Task: estimate the r2SCAN+rVV10 result for AgMn2GeTe4 (I-42m).
Answer: μ_0M 0.42 T and DOS spin polarization at E_F -32 %

Task: estimate the r2SCAN+rVV10 result for K2GaNpCl6 (R3).
Answer: μ_0M 0.15 T